{"formula": "Ba2H3Br(0001) slab", "sg": "P-3m1", "case": "outermost layer a half-occupied layer of Br, subsurface Ba", "xc": "DFT-r2SCAN", "out-of-plane displacement of outer bromine atoms (positive away from the slab centre) [Å]": -0.21}
{"formula": "TiV2C2 (titanium vanadium carbide)", "sg": "Immm", "case": "(103) face, outermost layer V, subsurface TiC2", "xc": "DFT-r2SCAN", "out-of-plane displacement of outer vanadium atoms (positive away from the slab centre) [Å]": -0.23}
{"formula": "Ba2Cu2Cd2S5 (barium copper cadmium sulfide)", "sg": "C2/m", "case": "(001) face, outermost layer a half-occupied layer of S, subsurface S and Ba", "xc": "DFT-r2SCAN", "out-of-plane displacement of outer sulfur atoms (positive away from the slab centre) [Å]": 0.07}
{"formula": "Y2V2O7 (yttrium vanadium oxide)", "sg": "P-1", "case": "(010) face, outermost layer O, subsurface YO", "xc": "r2SCAN+U", "out-of-plane displacement of outer oxygen atoms (positive away from the slab centre) [Å]": -0.34}
{"formula": "IrAu4Zn5 intermetallic", "sg": "P4/mmm", "case": "(101) face, outermost layer AuZn, subsurface AuZn and IrZn", "xc": "DFT-r2SCAN", "out-of-plane displacement of outer gold atoms (positive away from the slab centre) [Å]": -0.28, "out-of-plane displacement of outer zinc atoms (positive away from the slab centre) [Å]": 0.43}
{"formula": "CeTeCl(100) slab", "sg": "Pnma", "case": "outermost layer Te, subsurface Cl", "xc": "r2SCAN+rVV10", "out-of-plane displacement of outer tellurium atoms (positive away from the slab centre) [Å]": -0.07}
{"formula": "A15 AuZr3(110) slab", "case": "outermost layer a half-occupied layer of Au, subsurface Zr", "xc": "DFT-r2SCAN", "out-of-plane displacement of outer gold atoms (positive away from the slab centre) [Å]": -0.33}
{"formula": "Tl3SbS4(001) slab", "sg": "P-1", "case": "outermost layer Tl, subsurface S", "xc": "r2SCAN+rVV10", "out-of-plane displacement of outer thallium atoms (positive away from the slab centre) [Å]": -0.45}
{"formula": "YAu2", "sg": "I4/mmm", "case": "(001) surface, ending in Au over Y", "xc": "DFT-r2SCAN", "out-of-plane displacement of outer gold atoms (positive away from the slab centre) [Å]": -0.02}
{"formula": "SrAuAl2", "sg": "Cmcm", "case": "(001) surface, ending in Al over SrAu", "xc": "DFT-r2SCAN", "out-of-plane displacement of outer aluminum atoms (positive away from the slab centre) [Å]": -0.17}
{"formula": "BiCuPdS3 (bismuth copper palladium sulfide)", "sg": "P2_12_12_1", "case": "(010) face, outermost layer BiCuPdS3, subsurface BiCuPdS3, pattern: 2 of 2 that end so", "xc": "DFT-r2SCAN", "out-of-plane displacement of outer sulfur atoms (positive away from the slab centre) [Å]": 0.10, "out-of-plane displacement of outer palladium atoms (positive away from the slab centre) [Å]": -0.18, "out-of-plane displacement of outer bismuth atoms (positive away from the slab centre) [Å]": -0.28, "out-of-plane displacement of outer copper atoms (positive away from the slab centre) [Å]": -0.48}
{"formula": "ZnBeO2 (zinc beryllium oxide)", "sg": "I-42d", "case": "(101) face, outermost layer a half-occupied layer of O, subsurface Zn", "xc": "DFT-r2SCAN", "out-of-plane displacement of outer oxygen atoms (positive away from the slab centre) [Å]": -0.03}
{"formula": "CsReO4", "sg": "Pnma", "case": "(101) surface, ending in O over Cs", "xc": "DFT-r2SCAN", "out-of-plane displacement of outer oxygen atoms (positive away from the slab centre) [Å]": 0.11}
{"formula": "KCuAlF6", "sg": "Pnma", "case": "(010) surface, ending in half a plane of F over half a plane of AlF2, half a plane of F and KCuF2", "xc": "DFT-r2SCAN", "out-of-plane displacement of outer fluorine atoms (positive away from the slab centre) [Å]": 0.69}
{"formula": "breithauptite (NiSb)", "case": "(0001) face, outermost layer a half-occupied layer of Sb, subsurface Ni", "xc": "DFT-r2SCAN", "out-of-plane displacement of outer antimony atoms (positive away from the slab centre) [Å]": -0.03}
{"formula": "CoNb4S8 (cobalt niobium sulfide)", "sg": "P6_3/mmc", "case": "(10-10) face, outermost layer 2 Nb, subsurface 4 S", "xc": "DFT-r2SCAN", "out-of-plane displacement of outer niobium atoms (positive away from the slab centre) [Å]": -0.30}
{"formula": "Bi3ScSe6 (bismuth scandium selenide)", "sg": "P2_1/m", "case": "(100) face, outermost layer BiSe, subsurface Se", "xc": "r2SCAN+rVV10", "out-of-plane displacement of outer selenium atoms (positive away from the slab centre) [Å]": 0.24, "out-of-plane displacement of outer bismuth atoms (positive away from the slab centre) [Å]": 0.01}
{"formula": "SrMg4Au intermetallic", "sg": "Pmma", "case": "(101) face, outermost layer a half-occupied layer of Mg, subsurface Sr", "xc": "DFT-r2SCAN", "out-of-plane displacement of outer magnesium atoms (positive away from the slab centre) [Å]": -0.12}
{"formula": "Pb(AsF6)F", "sg": "P-1", "case": "(101) surface, ending in F over half a plane of F, half a plane of F, AsF, F and F", "xc": "r2SCAN+rVV10", "out-of-plane displacement of outer fluorine atoms (positive away from the slab centre) [Å]": 0.09}
{"formula": "In2Sn3S7 (indium tin sulfide)", "sg": "P2_1/m", "case": "(102) face, outermost layer S, subsurface S and InSnS2", "xc": "DFT-r2SCAN", "out-of-plane displacement of outer sulfur atoms (positive away from the slab centre) [Å]": 0.29}
{"formula": "HfS3", "sg": "Cmcm", "case": "(130) surface, ending in S over S and HfS", "xc": "r2SCAN+rVV10", "out-of-plane displacement of outer sulfur atoms (positive away from the slab centre) [Å]": 0.03}
{"formula": "GdAl intermetallic", "sg": "Pbcm", "case": "(010) face, outermost layer Gd, subsurface Al", "xc": "DFT-r2SCAN", "out-of-plane displacement of outer gadolinium atoms (positive away from the slab centre) [Å]": -0.26}
{"formula": "CoSeO4·5H2O", "sg": "P-1", "case": "(011) surface, ending in O (out of OH2) over 2 H (out of OH2) and H", "xc": "r2SCAN+U+rVV10", "out-of-plane displacement of outer oxygen atoms (positive away from the slab centre) [Å]": -0.14}
{"formula": "BaTi6O13", "sg": "P-1", "case": "(100) surface, ending in O over O and TiO", "xc": "DFT-r2SCAN", "out-of-plane displacement of outer oxygen atoms (positive away from the slab centre) [Å]": -0.01}
{"formula": "NaCl-type SrO(100) slab", "case": "outermost layer SrO, subsurface SrO", "xc": "DFT-r2SCAN", "out-of-plane displacement of outer strontium atoms (positive away from the slab centre) [Å]": -0.03, "out-of-plane displacement of outer oxygen atoms (positive away from the slab centre) [Å]": -0.09}
{"formula": "MnAu4", "sg": "I4/m", "case": "(110) surface, ending in Au over Au and Mn", "xc": "DFT-r2SCAN", "out-of-plane displacement of outer gold atoms (positive away from the slab centre) [Å]": -0.16}
{"formula": "SrCaO2 (strontium calcium oxide)", "sg": "R-3m", "case": "(10-17) face, outermost layer a half-occupied layer of Ca, subsurface O", "xc": "DFT-r2SCAN", "out-of-plane displacement of outer calcium atoms (positive away from the slab centre) [Å]": -0.09}
{"formula": "L-SbOF", "sg": "Pnma", "case": "(101) surface, ending in F over Sb", "xc": "r2SCAN+rVV10", "out-of-plane displacement of outer fluorine atoms (positive away from the slab centre) [Å]": -0.19}
{"formula": "ZrSe2 (zirconium selenide)", "sg": "R-3m", "case": "(0001) face, outermost layer Se, subsurface Zr", "xc": "r2SCAN+rVV10", "out-of-plane displacement of outer selenium atoms (positive away from the slab centre) [Å]": 0.00}
{"formula": "SmSbTe(001) slab", "sg": "P4/nmm", "case": "outermost layer Te, subsurface Sm", "xc": "r2SCAN+rVV10", "out-of-plane displacement of outer tellurium atoms (positive away from the slab centre) [Å]": 0.06}
{"formula": "CsCl-type InRh(110) slab", "sg": "Pm-3m", "case": "outermost layer InRh, subsurface InRh", "xc": "DFT-r2SCAN", "out-of-plane displacement of outer rhodium atoms (positive away from the slab centre) [Å]": -0.16, "out-of-plane displacement of outer indium atoms (positive away from the slab centre) [Å]": 0.18}
{"formula": "Ba2Mg12Sn7 intermetallic", "sg": "P-3", "case": "(0001) face, outermost layer BaMg6Sn3, subsurface Sn", "xc": "DFT-r2SCAN", "out-of-plane displacement of outer barium atoms (positive away from the slab centre) [Å]": -0.06, "out-of-plane displacement of outer tin atoms (positive away from the slab centre) [Å]": 0.11}